First-principles data

1. an isolated pair of neutral Li and Ag atoms, lowest electronic state found, relative to the separate atoms: scalar-relativistic ωB97M-V (remark: not checked against measurements) interaction energy (0.1 Å apart) 9486.7 eV, interaction energy (0.125 Å apart) 6533.6 eV, interaction energy (0.15 Å apart) 4739.5 eV, interaction energy (0.2 Å apart) 2799.6 eV, interaction energy (0.25 Å apart) 1813.7 eV, interaction energy (0.3 Å apart) 1216.1 eV
2. an isolated pair of neutral Cl and Cr atoms, lowest electronic state found, relative to the separate atoms: scalar-relativistic LDA (remark: not checked against measurements) interaction energy (0.2 Å apart) 7835.9 eV, interaction energy (0.25 Å apart) 4991.3 eV, interaction energy (0.3 Å apart) 3271.1 eV, interaction energy (0.35 Å apart) 2228.9 eV, interaction energy (0.4 Å apart) 1566.2 eV, interaction energy (0.45 Å apart) 1127.9 eV
3. isolated neutral C–Ru diatomic system, lowest state found, referenced to the free atoms: scalar-relativistic ωB97M-V (remark: not checked against measurements) interaction energy (1 Å apart) 24.73 eV, interaction energy (1.1 Å apart) 10.17 eV, interaction energy (1.2 Å apart) 1.903 eV, interaction energy (1.3 Å apart) -2.701 eV, interaction energy (1.4 Å apart) -5.083 eV
4. isolated neutral Te–Tl diatomic system, lowest state found, referenced to the free atoms: scalar-relativistic CCSD(T) (remark: not checked against measurements; lacks spin-orbit coupling, which matters here) interaction energy (2 Å apart) 2.902 eV, interaction energy (2.2 Å apart) -0.425 eV, interaction energy (2.4 Å apart) -1.778 eV
5. isolated neutral Al–Ca diatomic system, lowest state found, referenced to the free atoms: scalar-relativistic r2SCAN (remark: not checked against measurements) interaction energy (0.45 Å apart) 854.4 eV, interaction energy (0.5 Å apart) 631.4 eV, interaction energy (0.6 Å apart) 371.4 eV, interaction energy (0.7 Å apart) 238.5 eV, interaction energy (0.8 Å apart) 163.9 eV, interaction energy (0.9 Å apart) 114.9 eV
6. an isolated pair of neutral K and Ag atoms, lowest electronic state found, relative to the separate atoms: scalar-relativistic r2SCAN (remark: not checked against measurements) interaction energy (2 Å apart) 1.230 eV, interaction energy (2.2 Å apart) -0.210 eV, interaction energy (2.4 Å apart) -0.970 eV
7. isolated neutral O–Xe diatomic system, lowest state found, referenced to the free atoms: scalar-relativistic LDA (remark: not checked against measurements) interaction energy (0.5 Å apart) 857.5 eV, interaction energy (0.6 Å apart) 488.3 eV, interaction energy (0.7 Å apart) 296.6 eV, interaction energy (0.8 Å apart) 186.1 eV, interaction energy (0.9 Å apart) 115.8 eV, interaction energy (1 Å apart) 69.93 eV
8. isolated neutral Fe–Sn diatomic system, lowest state found, referenced to the free atoms: scalar-relativistic CCSD(T) (remark: not checked against measurements) interaction energy (0.8 Å apart) 380.9 eV, interaction energy (1 Å apart) 159.7 eV, interaction energy (1.1 Å apart) 103.6 eV, interaction energy (1.4 Å apart) 28.03 eV, interaction energy (1.6 Å apart) 11.47 eV, interaction energy (2 Å apart) 0.475 eV
9. an isolated pair of neutral Zn and Xe atoms, lowest electronic state found, relative to the separate atoms: scalar-relativistic Hartree-Fock (remark: not checked against measurements) interaction energy (0.7 Å apart) 774.9 eV, interaction energy (0.8 Å apart) 472.3 eV, interaction energy (0.9 Å apart) 289.4 eV, interaction energy (1 Å apart) 180.8 eV, interaction energy (1.1 Å apart) 116.7 eV, interaction energy (1.2 Å apart) 77.73 eV
10. isolated neutral C–Co diatomic system, lowest state found, referenced to the free atoms: scalar-relativistic MP2 (remark: not checked against measurements) interaction energy (0.35 Å apart) 918.0 eV, interaction energy (0.4 Å apart) 656.6 eV, interaction energy (0.45 Å apart) 475.7 eV, interaction energy (0.5 Å apart) 344.5 eV, interaction energy (0.6 Å apart) 177.1 eV, interaction energy (0.7 Å apart) 90.16 eV
11. isolated neutral Ne–In diatomic system, lowest state found, referenced to the free atoms: scalar-relativistic Hartree-Fock (remark: not checked against measurements) interaction energy (1.1 Å apart) 57.45 eV, interaction energy (1.2 Å apart) 36.29 eV, interaction energy (1.3 Å apart) 23.08 eV, interaction energy (1.4 Å apart) 14.87 eV, interaction energy (1.5 Å apart) 9.752 eV, interaction energy (1.6 Å apart) 6.526 eV
12. an isolated pair of neutral He and Cl atoms, lowest electronic state found, relative to the separate atoms: scalar-relativistic Hartree-Fock (remark: not checked against measurements) interaction energy (1.2 Å apart) 6.803 eV, interaction energy (1.3 Å apart) 4.972 eV, interaction energy (1.4 Å apart) 3.622 eV, interaction energy (1.5 Å apart) 2.627 eV, interaction energy (1.6 Å apart) 1.895 eV, interaction energy (1.8 Å apart) 0.968 eV
13. an isolated pair of neutral Cl and Zn atoms, lowest electronic state found, relative to the separate atoms: scalar-relativistic PBE0 (remark: not checked against measurements) interaction energy (0.5 Å apart) 988.7 eV, interaction energy (0.6 Å apart) 542.0 eV, interaction energy (0.7 Å apart) 301.0 eV, interaction energy (0.8 Å apart) 176.8 eV, interaction energy (0.9 Å apart) 109.6 eV, interaction energy (1 Å apart) 70.26 eV
14. isolated neutral Ar–Te diatomic system, lowest state found, referenced to the free atoms: scalar-relativistic CCSD(T) (remark: not checked against measurements) interaction energy (0.9 Å apart) 249.5 eV, interaction energy (1 Å apart) 170.2 eV, interaction energy (1.1 Å apart) 117.6 eV, interaction energy (1.2 Å apart) 80.99 eV, interaction energy (1.3 Å apart) 55.30 eV, interaction energy (1.4 Å apart) 37.51 eV
15. isolated neutral Si–Sr diatomic system, lowest state found, referenced to the free atoms: scalar-relativistic r2SCAN (remark: not checked against measurements) interaction energy (1.8 Å apart) 4.477 eV, interaction energy (2 Å apart) 1.839 eV, interaction energy (2.2 Å apart) 0.156 eV, interaction energy (2.4 Å apart) -0.880 eV, interaction energy (2.6 Å apart) -1.604 eV
16. isolated neutral O–Zr diatomic system, lowest state found, referenced to the free atoms: scalar-relativistic ωB97M-V (remark: not checked against measurements) interaction energy (0.45 Å apart) 897.9 eV, interaction energy (0.5 Å apart) 668.7 eV, interaction energy (0.6 Å apart) 383.8 eV, interaction energy (0.7 Å apart) 218.5 eV, interaction energy (0.8 Å apart) 122.3 eV, interaction energy (0.9 Å apart) 67.44 eV